HSE gives cubic lithium nitride (#221) (+2% strain applied along the [001] axis) a calculated direct band gap of 2.473 eV.